DFT results

Formula  Symmetry  Case  Functional  Remark  Energy of substitution [eV]
Al1 Li1 O4 Zn2  I-42m, No. 121  Si replacing Al (Si_Al), 1 in 5  MACE-MPA-0 (machine-learned potential)  -  0.60
perovskite potassium trifluoronickelate  Pm-3m, No. 221  Al replacing Ni (Al_Ni), 1 in 6  r²SCAN  -  -3.69
Ca2ZnNAs  P4/mmm  Si substituting for As, 1 in 6  r²SCAN  -  2.25
Al1 Fe2 Ge1  Pm-3m, No. 221  As replacing Ge (As_Ge) (site 1 of 2), 1 in 8  r2SCAN+rVV10  -  0.04
Cu1 La1 O3  Ama2, No. 40  Zr replacing La (Zr_La), 1 in 8  r²SCAN  -  -0.53
Pd1 Pt5 Zn2  Pbam, No. 55  Hg replacing Zn (Hg_Zn), 1 in 8  r2SCAN+D3(BJ)  doubtful: it includes the strain energy of another functional's geometry  1.51
Ga4 Hg1 Sb4 Te1  R3m, No. 160  Bi replacing Sb (Bi_Sb) (site 3 of 4), 1 in 16  optB88-vdW  doubtful: it includes the strain energy of another functional's geometry  0.36
In7NP6  Cm  Si substituting for In (site 3 of 7), 1 in 21  HSE  doubtful  0.72